Within PBEsol+DMFT, Cr substituting for Nb in L12 NbRu3 (Pm-3m) (1 in 8) is found to have a largest screened d-shell local moment in the paramagnetic phase of 0.302 Bohr magnetons and a largest instantaneous d-shell magnetic moment of 2.107 Bohr magnetons.
orthorhombic LaNiO₃ (Imma) was studied in PBEsol+DMFT, where its largest screened d-shell local moment in the paramagnetic phase equals 0.570 Bohr magnetons and its largest instantaneous d-shell magnetic moment equals 1.355 Bohr magnetons.
hexagonal Hf₂NiAsP (P6₃/mmc) was studied in PBEsol+DMFT, where its largest screened d-shell local moment in the paramagnetic phase equals 0.030 Bohr magnetons and its largest instantaneous d-shell magnetic moment equals 0.965 Bohr magnetons.
tetragonal Ti₂Mn₂VNiAl₂ (P4̄m2) was studied in PBEsol+DMFT, where its largest screened d-shell local moment in the paramagnetic phase equals 1.966 Bohr magnetons, its largest instantaneous d-shell magnetic moment equals 2.669 Bohr magnetons and its quasiparticle mass enhancement equals 2.653.
Within PBEsol+DMFT, a (0001) slab of rhombohedral Sc₄Rh₂Ga (R3̄m) (7.3 Å film) is found to have a largest screened d-shell local moment in the paramagnetic phase of 0.030 Bohr magnetons, a largest instantaneous d-shell magnetic moment of 1.187 Bohr magnetons and a quasiparticle mass enhancement of 1.014.
Mn substituting for Mo in TaMoFe4 (F-43m) (1 in 4) was studied in PBEsol+DMFT, where its largest screened d-shell local moment in the paramagnetic phase equals 3.341 Bohr magnetons and its largest instantaneous d-shell magnetic moment equals 3.557 Bohr magnetons.
Within PBEsol+DMFT, tetragonal Pt₅NiCu₄ (P4/mmm) is found to have a largest screened d-shell local moment in the paramagnetic phase of 0.438 Bohr magnetons, a largest instantaneous d-shell magnetic moment of 1.072 Bohr magnetons and a quasiparticle mass enhancement of 1.247.
tetragonal TiAu₂ (I4/mmm) was studied in PBEsol+DMFT, where its largest screened d-shell local moment in the paramagnetic phase equals 0.416 Bohr magnetons and its largest instantaneous d-shell magnetic moment equals 1.685 Bohr magnetons.
Within PBEsol+DMFT, monoclinic LiFeSn₂O₆ (C2/c) (remark: not the ground state) is found to have a largest screened d-shell local moment in the paramagnetic phase of 4.731 Bohr magnetons and a largest instantaneous d-shell magnetic moment of 4.756 Bohr magnetons.
A (101̄1) slab of rhombohedral Fe₂CoNi₂ (R3̄m) (4.3 Å film) was studied in PBEsol+DMFT, where its largest screened d-shell local moment in the paramagnetic phase equals 2.624 Bohr magnetons and its largest instantaneous d-shell magnetic moment equals 2.813 Bohr magnetons.
Within PBEsol+DMFT, a (100) slab of tetragonal TbRu₂P₂ (I4/mmm) (4.0 Å film) is found to have a largest screened d-shell local moment in the paramagnetic phase of 0.118 Bohr magnetons, a largest instantaneous d-shell magnetic moment of 1.457 Bohr magnetons and a quasiparticle mass enhancement of 1.125.
Within PBEsol+DMFT, tetragonal Rh₃Pt₅ (I4/mmm) is found to have a largest screened d-shell local moment in the paramagnetic phase of 0.230 Bohr magnetons and a largest instantaneous d-shell magnetic moment of 1.315 Bohr magnetons.
Within PBEsol+DMFT, a silver-on-nickel substitution in tetragonal FePt₂Ni (P4/mmm) (1 in 8) is found to have a largest screened d-shell local moment in the paramagnetic phase of 2.790 Bohr magnetons and a largest instantaneous d-shell magnetic moment of 2.955 Bohr magnetons.
A (010) slab of orthorhombic Ca₃Cu₂O₅ (Immm) (3.8 Å film) was studied in PBEsol+DMFT, where its largest screened d-shell local moment in the paramagnetic phase equals 0.793 Bohr magnetons and its largest instantaneous d-shell magnetic moment equals 0.924 Bohr magnetons.
monoclinic Cu₂NiSiO₅ (C2/m) was studied in PBEsol+DMFT, where its largest screened d-shell local moment in the paramagnetic phase equals 1.888 Bohr magnetons and its largest instantaneous d-shell magnetic moment equals 1.918 Bohr magnetons.
A neutral Ir vacancy in La2RuIrP2O2 (P-4m2) (32-atom cell) was studied in PBEsol+DMFT, where its largest screened d-shell local moment in the paramagnetic phase equals 0.039 Bohr magnetons and its largest instantaneous d-shell magnetic moment equals 1.444 Bohr magnetons.
Neutral niobium on the chromium site in rhombohedral CrNbCN (R3m) (28-atom cell) was studied in PBEsol+DMFT, where its largest screened d-shell local moment in the paramagnetic phase equals 1.406 Bohr magnetons and its largest instantaneous d-shell magnetic moment equals 2.288 Bohr magnetons.
A (100) slab of monoclinic MnFe₂Ni₃ (C2/m) (11.1 Å film) was studied in PBEsol+DMFT, where its largest screened d-shell local moment in the paramagnetic phase equals 3.589 Bohr magnetons and its largest instantaneous d-shell magnetic moment equals 3.734 Bohr magnetons.
Within PBEsol+DMFT, monoclinic BaTiF₅ (C2/c) is found to have a largest screened d-shell local moment in the paramagnetic phase of 0.990 Bohr magnetons and a largest instantaneous d-shell magnetic moment of 1.209 Bohr magnetons.
Within PBEsol+DMFT, a manganese-on-iron substitution in tetragonal FeCo₃Ga₂ (P4/mmm) (1 in 4) is found to have a largest screened d-shell local moment in the paramagnetic phase of 3.365 Bohr magnetons and a largest instantaneous d-shell magnetic moment of 3.566 Bohr magnetons.
Within PBEsol+DMFT, tetragonal MnRh₅Cu₂ (I4/mmm) is found to have a largest screened d-shell local moment in the paramagnetic phase of 2.828 Bohr magnetons and a largest instantaneous d-shell magnetic moment of 3.241 Bohr magnetons.
A neutral Zn-on-V antisite in VMn2Zn (P4/mmm) (32-atom cell) was studied in PBEsol+DMFT, where its largest screened d-shell local moment in the paramagnetic phase equals 2.581 Bohr magnetons and its largest instantaneous d-shell magnetic moment equals 3.048 Bohr magnetons.
monoclinic V₂Ti₂O₇ (C2/m) was studied in PBEsol+DMFT, where its largest screened d-shell local moment in the paramagnetic phase equals 1.945 Bohr magnetons and its largest instantaneous d-shell magnetic moment equals 2.150 Bohr magnetons.
Within PBEsol+DMFT, the (11-20) surface of NiGeO3 (R-3) (7.4 Å film) is found to have a largest screened d-shell local moment in the paramagnetic phase of 1.918 Bohr magnetons and a largest instantaneous d-shell magnetic moment of 1.945 Bohr magnetons.
Within PBEsol+DMFT, a (001) slab of orthorhombic Pd₃CuZn (Cmcm) (8.1 Å film) is found to have a largest screened d-shell local moment in the paramagnetic phase of 0.014 Bohr magnetons and a largest instantaneous d-shell magnetic moment of 0.521 Bohr magnetons.
A (001) slab of LuVO₃ perovskite (5.1 Å film) was studied in PBEsol+DMFT, where its largest screened d-shell local moment in the paramagnetic phase equals 1.909 Bohr magnetons and its largest instantaneous d-shell magnetic moment equals 2.134 Bohr magnetons.
Bi substituting for Pt in half-Heusler TiPtGe (F-43m) (12.5% Bi) was studied in PBEsol+DMFT, where its largest screened d-shell local moment in the paramagnetic phase equals 0.322 Bohr magnetons and its largest instantaneous d-shell magnetic moment equals 1.594 Bohr magnetons.
tetragonal TiMn₃Ir₂Al₂ (P4̄m2) was studied in PBEsol+DMFT, where its largest screened d-shell local moment in the paramagnetic phase equals 2.708 Bohr magnetons and its largest instantaneous d-shell magnetic moment equals 3.061 Bohr magnetons.
RhPdO₂ delafossite was studied in PBEsol+DMFT, where its largest screened d-shell local moment in the paramagnetic phase equals 0.108 Bohr magnetons, its largest instantaneous d-shell magnetic moment equals 1.032 Bohr magnetons and its quasiparticle mass enhancement equals 1.288.
Within PBEsol+DMFT, a tungsten-on-tin substitution in tetragonal RuSn₂ (I4/mcm) (25% W) is found to have a largest screened d-shell local moment in the paramagnetic phase of 0.053 Bohr magnetons and a largest instantaneous d-shell magnetic moment of 1.465 Bohr magnetons.
tetragonal Fe₃Co₂Pd (P4/mmm) was studied in PBEsol+DMFT, where its largest screened d-shell local moment in the paramagnetic phase equals 2.616 Bohr magnetons and its largest instantaneous d-shell magnetic moment equals 2.815 Bohr magnetons.
A sulfur-on-selenium substitution (next to 3 In and 1 Mg) in rhombohedral MgMnIn₄Se₈ (R3m) (1 in 16) was studied in PBEsol+DMFT (remark: not the ground state), where its largest screened d-shell local moment in the paramagnetic phase equals 4.514 Bohr magnetons and its largest instantaneous d-shell magnetic moment equals 4.555 Bohr magnetons.